{"formula": "Ag2IBr", "sg": "P4/nmm", "case": "(100) surface, 4.3 Å film", "xc": "PBE+D3(BJ)", "calculated VBM–CBM gap [eV]": 2.04}